DFT results

Formula, Symmetry, System, Theory, Remark, Formation energy [eV]
Ti3Pd4, #148, "neutral vacant Ti site, 28-atom host supercell, Pd-rich regime", HSE06, doubtful: it includes the strain energy of another functional's geometry, 0.3